Calculated properties

1. surface step CHCHO* + O* → CHCO* + OH* on the (111) face of molybdenum: optB88-vdW//rev-vdW-DF2 (remark: not checked against measurements) reaction energy (each species adsorbed separately) 0.32 eV
2. clean (110) surface of copper, reaction aniline → C6H6N* + H* (by C-H scission), cell footprint 1.08 nm²: rev-vdW-DF2//r2SCAN+rVV10 (remark: not checked against measurements) reaction energy (from the separated reactants to the adsorbed products) -0.59 eV
3. CH₃NHCHCH₂(ads) → CH₃NHCCH₂(ads) + H(ads) on the Rh(111) surface: rev-vdW-DF2 (remark: not checked against measurements) reaction energy (each species adsorbed separately) -0.01 eV
4. the reaction SiH3CH3* → SiH2CH3* + H* on Si-terminated MnP-type RhSi(011) (axes b < a < c): rev-vdW-DF2 (remark: not checked against measurements) reaction energy (each species adsorbed separately) -1.06 eV
5. methylated a-SiO₂ representing SiOCH, with surface densities of 2.8 nm⁻² for Si-CH₃ and 1.4 nm⁻² for OH, reaction O-H* + Ru(cymene)(chd) → O-Ru(chd)(cymene·H)* (Ru(cymene)(chd) = (1,3-cyclohexadiene)(p-cymene)ruthenium) at a full inhibitor layer of acetic acid (bound by AcOH + OH* → C2H3O2* + H2O; 0.7 per nm²), cell footprint 1.45 nm²: rev-vdW-DF2//r2SCAN+rVV10 (remark: not checked against measurements; one patch of a glass that a learned potential made; the slab may have a lower form) reaction energy (from the separated reactants to the adsorbed products) 0.73 eV
6. (111) surface of iridium carrying 3.9 O per nm² on the terrace, etch step *IrO + *O → IrO2(g) (the Ir is an adatom, and takes O from the terrace), simulation cell with a 1.02 nm² cross-section parallel to the surface: rev-vdW-DF2//r2SCAN+rVV10 (remark: not checked against measurements; a structure isn't fully relaxed) reaction energy (to the adsorbed product in its lowest form found) -0.23 eV
7. otherwise H-covered Si(001) with a (2×1) reconstruction, reaction SiH2Cl2(g) → SiH2Cl* + Cl* (dissociative adsorption; SiH2Cl goes to the As atom and Cl to the Si atom) at the two atoms of one dimer (bare Si and bare As), cell cross-section 2.36 nm² parallel to the surface: HSE06-D3(BJ)//r2SCAN+rVV10 (remark: not checked against measurements; its electronic state is in doubt) reaction energy (from the separated reactants to the product) -0.59 eV
8. organosilicate glass (SiCOH) with one methyl group to each Si (modelled as Si22C22O33H66), reaction Si-CH3 + HCl → Si-Cl + CH4 of one molecule with one Si-CH3 bond, lowest found in a search over such bonds: r2SCAN+rVV10 (remark: this method missed its lab check on reaction energies; the glass is a bond-switching model) reaction energy (from the free gas and the empty glass, with the by-product removed to the gas, negative if favourable) -1.25 eV